DFT results

K2NiBr5 (I4mm), Se substituting for Br (5-fold site), 1 in 20 | DFT (r2SCAN) | lattice constant a 7.528 Å | lattice constant c 9.239 Å | mean distance from the doped site to its nearest neighbour 2.350 Å | change in volume per atom 1.302 %